Computed values

formula; symmetry; case; theory; remark; result
Mg3HgSe4; P-43m; -; DFT (PBEsol); -; electron band mass 0.13 m0
Ru2Sc3Al; P4/mmm; same cell size and shape as MgSc3Ru2; DFT (PBEsol); -; "ρ_ph(300 K) in the ab plane 10.45 μΩ·cm; ρ_ph(300 K) along c 13.77 μΩ·cm; total EPC strength λ 0.279; average distance an electron travels between collisions at 300 K 11.37 nm"
TiW2SiC4; P3m1; ε_biax = -1% in the (0001) plane; r2SCAN meta-GGA; -; "density of states N(E) averaged over approximately E_F ± 0.2 eV 0.455 states/eV per atom; elastic strain energy 2.555 meV per atom; mean biaxial stress (tension positive) -3.448 GPa"
IrCuK2H6; P-3m1; ε_biax = +1% in the (0001) plane; HSE06 hybrid DFT; without LO-TO splitting; ω_max(Γ) 2005 cm^-1